| formula | system | functional | remark | adsorption energy (negative if bound) [eV] |
|---|---|---|---|---|
| PH₃/α-quartz SiO₂(0001), geminal silanol density 9.7 nm⁻² | coverage 0.70 per nm², intact | CCSD(T)-corrected RPA+rSE//r2SCAN+rVV10 | not checked against measurements | -0.21 |